Computed values

At the r2SCAN molecular dynamics level, one impact of a neutral 25 eV N atom on bare monoclinic HfO2(-111) (incident along the normal, on a line that passes 0.80 Å from O 1.2 Å below the top and 1.59 Å from Hf 1.2 Å below the top, slab at 0 K, depths below the host's highest atom, negative above it) (remark: the total energy wasn't well conserved; one trajectory, not a mean) shows a projectile's kinetic energy 0.5 fs into the simulation of 25.04 eV, a projectile's kinetic energy 3.9 fs into the simulation of 25.07 eV, a projectile's kinetic energy 7.3 fs into the simulation of 25.05 eV, a projectile's kinetic energy 10.7 fs into the simulation of 24.50 eV, a projectile's kinetic energy 14.1 fs into the simulation of 24.16 eV and a projectile's kinetic energy 18.1 fs into the simulation of 15.62 eV.

According to r2SCAN molecular dynamics, one impact of a neutral 25 eV N atom on bare Si(100) p(2x2) slab with tilted dimers (incidence ⊥ surface, top-layer Si 1.79 Å off the incident axis, another Si 0.84 Å off it at depth 1.4 Å, slab T = 0 K, depth from the top host atom (+ below, − above)) (remark: one trajectory, not a mean) has a projectile's kinetic energy 0.5 fs into the simulation of 25.05 eV, a projectile's kinetic energy 3.9 fs into the simulation of 25.14 eV, a projectile's kinetic energy 7.3 fs into the simulation of 25.49 eV, a projectile's kinetic energy 10.6 fs into the simulation of 26.29 eV, a projectile's kinetic energy 13.9 fs into the simulation of 27.86 eV and a projectile's kinetic energy 17.1 fs into the simulation of 27.47 eV.